At the r²SCAN+rVV10 level, the orthorhombic beryllium fluoride (021) surface in Cmcm, orthorhombic shows an IP of 10.47 eV.